[r2SCAN+rVV10] a free-standing (210) film of 4 cation layers cut from brookite (Pbca) TiO2, indexed on a 9.2 × 5.4 × 5.1 Å cell, with 4 H2O taken up on each face per 73 Å² cell (remark: not checked against measurements; sensitive to the arrangement of H): avg. cation Bader charge, cation layer no. 1 from higher-vacuum-level surface = 2.33 e, avg. cation Bader charge, cation layer no. 2 from higher-vacuum-level surface = 2.35 e, avg. cation Bader charge, cation layer no. 3 from higher-vacuum-level surface = 2.35 e, avg. cation Bader charge, cation layer no. 4 from higher-vacuum-level surface = 2.33 e
[r2SCAN+rVV10] unsupported (10-10) slab of corundum-type α-Ga2O3 (space group R-3c) containing 10 cation layers, H2O adsorbed on both surfaces at 7 per 67 Å² each, indexed to lattice parameters 5.0, 5.0 and 13.4 Å (remark: not checked against measurements; some molecules are loosely bound and turn easily; sensitive to the arrangement of H): avg. cation Bader charge, cation layer no. 1 from higher-vacuum-level surface = 1.98 e, avg. cation Bader charge, cation layer no. 2 from higher-vacuum-level surface = 1.98 e, avg. cation Bader charge, cation layer no. 3 from higher-vacuum-level surface = 1.98 e, avg. cation Bader charge, cation layer no. 4 from higher-vacuum-level surface = 1.98 e, avg. cation Bader charge, cation layer no. 5 from higher-vacuum-level surface = 1.98 e, avg. cation Bader charge, cation layer no. 6 from higher-vacuum-level surface = 1.98 e
[r2SCAN+rVV10] freestanding (111)-oriented nonpolar Pbcn Hf0.5Zr0.5O2 thin film with a thickness of 8 cation layers, indices based on a 4.9 × 5.7 × 5.2 Å unit cell, layered Hf/Zr ordering, bare surfaces (remark: not checked against measurements; it may have no barrier to the lower form; only metastable): avg. cation Bader charge, cation layer no. 1 from higher-vacuum-level surface = 2.62 e, avg. cation Bader charge, cation layer no. 2 from higher-vacuum-level surface = 2.68 e, avg. cation Bader charge, cation layer no. 3 from higher-vacuum-level surface = 2.68 e, avg. cation Bader charge, cation layer no. 4 from higher-vacuum-level surface = 2.68 e, avg. cation Bader charge, cation layer no. 5 from higher-vacuum-level surface = 2.68 e, avg. cation Bader charge, cation layer no. 6 from higher-vacuum-level surface = 2.68 e
[r2SCAN+rVV10] a free-standing (112) film of 8 cation layers cut from tetragonal (P42/nmc) HfO2, indexed on a 3.6 × 3.6 × 5.2 Å cell, with 1 NH3 taken up on each face per 36 Å² cell (remark: not checked against measurements; it may have no barrier to the lower form; sensitive to the arrangement of H; only metastable): avg. cation Bader charge, cation layer no. 1 from higher-vacuum-level surface = 2.61 e, avg. cation Bader charge, cation layer no. 2 from higher-vacuum-level surface = 2.64 e, avg. cation Bader charge, cation layer no. 3 from higher-vacuum-level surface = 2.68 e, avg. cation Bader charge, cation layer no. 4 from higher-vacuum-level surface = 2.66 e, avg. cation Bader charge, cation layer no. 5 from higher-vacuum-level surface = 2.67 e, avg. cation Bader charge, cation layer no. 6 from higher-vacuum-level surface = 2.68 e